{"compound": "HfNbCSn", "space_group": "P-3m1", "system": "neutral missing Hf atom (V_Hf), 32-atom host supercell", "method": "TPSS", "near-Fermi-level density of states (DOS, window half-width ≈ 0.4 eV) [states/eV per atom]": 0.379}